a Si vacancy near the interface of SiO2 on relaxed Si0.5Ge0.5(001) (4.9 Å into the Si0.5Ge0.5 from interface 2, at a site bonded to 2 Ge + 2 Si) was studied in HSE (remark: one site in one model; a metastable level; a nearby site is lower; a lower state of another sort isn't counted; this method missed its lab check), where its thermodynamic charge transition level ε(0/-1) referenced to the Si0.5Ge0.5 valence band maximum equals 0.56 eV, its (0/-1) charge transition level below the CBM of Si0.5Ge0.5 equals 0.37 eV, its E(0/-1) − E_V, with E_V of amorphous SiO2 equals 4.81 eV and its trap depth below the conduction band of amorphous SiO2, 0/-1 transition equals 2.66 eV.